Hf2RuRh (Fm-3m) was studied in SevenNet-l3i5 (machine-learned potential), where its E_f equals -0.8 eV/atom.
Within r2SCAN, ZrTiPd (P4/nmm, #129) ((001) plane strained biaxially by +1.6%) is found to have a frequency of the lowest Γ-point optical mode (negative values denote imaginary frequencies) of 82.67 cm-1.